First-principles data

HgCdS2 (P3m1), (01-13) surface; r2SCAN+rVV10 (remark: may be polar); surface formation energy 0.6 J m⁻²
TlSc3N2 (P63/mmc), (10-10) surface; r²SCAN; surface formation energy 1.3 J m⁻²
In4As3P (3 1 0) surface (P-43m); r2SCAN+rVV10; surface formation energy 0.9 J m⁻²
CaPd4Ga6 (P-6m2), (10-10) surface; r²SCAN; surface formation energy 1.0 J m⁻²
Ba2GeP2 (0 0 1) surface (P21/c); r²SCAN; surface formation energy 0.5 J m⁻²
Ca2TaMoO6 (P21/c), (11-2) surface; r2SCAN+U; surface formation energy 1.5 J m⁻²
Mo2AlGe3 (1 -2 2) surface (P1); r²SCAN; surface formation energy 1.7 J m⁻²
Pb24Ti7SnO40 (1 -1 0) surface (P1); r²SCAN (remark: perhaps lowered by a distortion); surface formation energy 0.5 J m⁻²
La3RhO6 (0001) surface (R-3); r²SCAN; surface formation energy 1.0 J m⁻²
Bi6FeNb3O18 (1 0 -1) surface (P1); r²SCAN; surface formation energy 0.8 J m⁻²
SrLaNiTaO6 (Cm), (010) surface; r2SCAN+U; surface formation energy 1.5 J m⁻²
NbMn (2 1 0) surface (Pm-3m), NSP calculation; r²SCAN; surface formation energy 3.2 J m⁻²